Computed values

[PBEsol] VO2, slab model of the (100) surface, about 9 Å thick, with S for the outermost O: magnetization M = 0.31 μB per atom
[PBEsol] ZnHfO3 in R3c: volume per atom = 11.4 Å³/atom
[PBEsol] CaGe2Sn3O6 in Cm: ρ_calc = 5.368 g/cm3, mean NN distance = 2.090 Å, lattice parameter a = 10.65 Å, length of lattice vector b = 5.304 Å, c = 7.148 Å, β (conventional cell) = 102.5 °
[PBEsol] Sr3AsCl3 in Pm-3m, neutral Cl interstitial, 28-atom cell, from the pure elements: defect formation enthalpy ΔHf = -1.13 eV
[PBEsol] CSi3 in R3m, (11-20) facet, 3.4 Å film: CBM depth below vacuum = 4.37 eV
[PBE] KBiS2 in R-3m, (11-20) facet, 8.3 Å film: ionization energy = 4.49 eV
[PBE] FePt, slab model of the (110) surface, about 11 Å thick ({100} on the underlying cubic axes): calculated band gap = 0.00 eV
[PBEsol] NiAs-type ScTe in P6_3/mmc: DOS near EF (about ±0.2 eV) = 0.769 states/eV per atom, ⟨vF⟩ = 3.462 10⁵ m/s